DFT results

Crystal & Space group & Case & Method & Result \\
\hline
gaseous ZrClI & - & name: chloroiodozirconium & ωB97X-D3(BJ) & Hirshfeld atomic charge of Zr 0.42 e; Hirshfeld atomic charge of Cl -0.24 e; Hirshfeld atomic charge of I -0.19 e; Hirshfeld spin on Zr 1.93; Hirshfeld spin on Cl 0.03; Hirshfeld spin on I 0.04 \\
LaPdSn2 & Cmcm & r2SCAN structure, axes a < c < b & HSE & (ρ₀λ)_a, constant mean free path 17.0 ×10⁻¹⁶ Ω m²; b-axis ρ₀λ figure of merit in the constant-mean-free-path approximation 30.2 ×10⁻¹⁶ Ω m²; ρλ along the c axis at constant λ 15.7 ×10⁻¹⁶ Ω m²; ρλ (constant λ, from direction-averaged σ) 19.3 ×10⁻¹⁶ Ω m² \\